First-principles data

PET-OMAD, Reuss's bound at 300 K (on a structure that the potential relaxed and DFT didn't) predicts that Zr2TaCN2 [I4/mmm] has a MLFF Reuss bound on the bulk modulus at T = 300 K of 235 GPa.
r2SCAN+rVV10 gives cesium lead oxide (Cs2Pb2O3) [Cmcm] a pressure derivative of the average refractive index (dn/dP) of 34.62 10⁻³ per GPa, a maximum stress-optic coefficient of 40.2 per TPa, a maximum acousto-optical figure of merit n⁶p²/(ρv³) for longitudinal sound waves of 69.62 10⁻¹⁵ s³/kg and a maximum n⁷p²/(ρv) for Brillouin scattering of 483.9 10⁻⁹ m² s/kg.